Sb(0001) [R-3m] deposited on BaNiO3(10-10) [P63/mmc] / r2SCAN+rVV10 / shortest interfacial contact distance 3.03 angstrom / interfacial dipole shift 0.75 eV
P0.8B0.2O1.67N0.42 on a 4H-SiC substrate / dielectric-dependent PBE0 (remark: a learned potential made the glass) / calculated insulator band gap 8.471 eV
Sc/4H-SiC(0001) metal-semiconductor junction / r2SCAN / interfacial energy per unit area (γ_int) -0.70 J/m2
Au2Ga/ZnO(0001) metal-semiconductor junction / r2SCAN / interfacial energy per unit area (γ_int) 0.51 J/m2